At the HSE06 hybrid DFT level, the neutral V_Sn defect (5-fold site) in Sn3Mg4Ba2Ge (P-4m2) (30-site supercell) shows a DOS near E_F (about ±0.4 eV) of 0.148 states/eV per atom.
At the DFT (PBEsol) level, the Ag_Cu defect in CuPd2La2 (C2/m) (1 out of 6) shows a DOS near E_F (about ±0.4 eV) of 0.740 states/eV per atom.
According to HISS, N substituting for C (site 2 of 3) in HfTi3Mo4C8 (P-1) (1 in 24) has a DOS near E_F (about ±0.4 eV) of 0.160 states/eV per atom.
At the HSE06 hybrid DFT level, ZrNi2Ge2 (P4/nmm) shows a DOS near E_F (about ±0.4 eV) of 0.369 states/eV per atom.
According to r²SCAN+SOC, Pb substituting for Sn (site 1 of 3) in Zn3Al2Sn3N8 (Pm) (1 in 6) has a DOS near E_F (about ±0.4 eV) of 0.133 states/eV per atom.
At the AM05 level, Y8CN3 (R-3m) shows a DOS near E_F (about ±0.4 eV) of 0.790 states/eV per atom.
According to HSE06 hybrid DFT, the Cl_Br defect (site 3 of 4) in Sc7CBr12 (R3) (1 out of 24) (remark: doubtful: the cells may differ in a second way, such as a distortion that only some of them made, so their differences needn't come from the stated change) has a DOS near E_F (about ±0.4 eV) of 0.250 states/eV per atom.
According to r2SCAN meta-GGA, the neutral V_Si defect (site 2 of 4) in Sn3Si4 (C2/m) (42-site supercell) has a DOS near E_F (about ±0.4 eV) of 0.128 states/eV per atom.
According to HSE06 hybrid DFT, the neutral Sb_i defect in Mn2Cu2Ca3Sb4 (P-3m1) (33-site supercell) has a DOS near E_F (about ±0.4 eV) of 0.159 states/eV per atom, a near-E_F spin polarization of 6.29 %, a M_tot per cell of 1.408 μ_B and a largest single-site spin moment (m_max) of 4.259 μ_B.
At the DFT-LDA level, the S_P defect in SnPd7P2Te2 (I4/mmm) (x_S = 25%) shows a DOS near E_F (about ±0.4 eV) of 0.439 states/eV per atom.
At the v2-sregTM level, MoP2 (Cmc21) shows a DOS near E_F (about ±0.4 eV) of 0.182 states/eV per atom.
At the TASK level, Nb2Te (P4/nmm) shows a DOS near E_F (about ±0.4 eV) of 0.565 states/eV per atom.